{"compound": "Ti2NiIr2CuAl2", "space_group": "P-4m2", "method": "r2SCAN", "N(E_F) including spin-orbit coupling [per eV per atom]": 0.41, "SOC-corrected cohesive energy [eV per atom]": 5.50}
{"compound": "GaRu₅Hf₄", "space_group": "P4/mmm, No. 123", "method": "r2SCAN", "N(E_F) including spin-orbit coupling [per eV per atom]": 0.19}
{"compound": "MnTaB", "space_group": "P6̄2m, No. 189", "method": "r2SCAN", "N(E_F) including spin-orbit coupling [per eV per atom]": 0.36, "SOC-corrected cohesive energy [eV per atom]": 6.22}
{"compound": "BiPt₉Mn₂", "space_group": "P4/mmm, No. 123", "method": "r2SCAN", "N(E_F) including spin-orbit coupling [per eV per atom]": 0.65}
{"compound": "Pt5GaAl2", "space_group": "Pbam", "method": "r2SCAN", "N(E_F) including spin-orbit coupling [per eV per atom]": 0.33}
{"compound": "Au₉Ag₂Pt", "space_group": "P4/mmm, No. 123", "method": "r2SCAN", "N(E_F) including spin-orbit coupling [per eV per atom]": 0.26}
{"compound": "Pt5ZnGa2", "space_group": "Cmmm", "method": "r2SCAN", "N(E_F) including spin-orbit coupling [per eV per atom]": 0.16}
{"compound": "Pt₃VCa₂Si₄", "space_group": "P4̄m2, No. 115", "method": "r2SCAN", "N(E_F) including spin-orbit coupling [per eV per atom]": 0.47, "SOC-corrected cohesive energy [eV per atom]": 5.17}
{"compound": "Pd₆Ca₂Sb₃", "space_group": "P6̄2m, No. 189", "method": "r2SCAN", "N(E_F) including spin-orbit coupling [per eV per atom]": 0.27}
{"compound": "MgCuAuAl", "space_group": "F-43m", "method": "r2SCAN", "N(E_F) including spin-orbit coupling [per eV per atom]": 0.23}
{"compound": "Pt₆PdTi", "space_group": "P4/mmm, No. 123", "method": "r2SCAN", "N(E_F) including spin-orbit coupling [per eV per atom]": 0.93}
{"compound": "Sn₄CdRb₃", "space_group": "Pmmn, No. 59", "method": "r2SCAN", "N(E_F) including spin-orbit coupling [per eV per atom]": 0.30}
{"compound": "LaPtGe2", "space_group": "Cmcm", "method": "r2SCAN", "N(E_F) including spin-orbit coupling [per eV per atom]": 0.34}
{"compound": "IrSc₂Ge₂", "space_group": "P4/mbm, No. 127", "method": "r2SCAN", "N(E_F) including spin-orbit coupling [per eV per atom]": 0.54}
{"compound": "BiInSr", "space_group": "Pnma, No. 62", "method": "r2SCAN+rVV10", "N(E_F) including spin-orbit coupling [per eV per atom]": 0.15}
{"compound": "Hf6SnC", "space_group": "R-3", "method": "r2SCAN", "N(E_F) including spin-orbit coupling [per eV per atom]": 0.61}